DFT results

We ran r2SCAN+rVV10 on the band of the symmetric C-H stretch of CH2 bonded to two C (2 modes per cell) at the reacting site after the step O-H* + SiMe3(NC4H8) → O-SiMe2(NC4H8)* + CH4 on amorphous SiO2 with 4.1 OH per nm² (1.5 nm² cell) (remark: such values missed their lab check in r2SCAN+rVV10; one small patch, and a learned potential made the glass; the product may have lower forms) and found that its lowest harmonic frequency in the band is 3026 1/cm and its harmonic wavenumber of the highest mode in the band is 3038 1/cm.